Calculated properties

Pt2Ge3 [No. 62]
functional: r2SCAN meta-GGA
net magnetic moment μ: 0.00 μ_B/atom

ThPt2Al2 [No. 139]
functional: DFT (PBE)
net magnetic moment μ: 0.00 μ_B/atom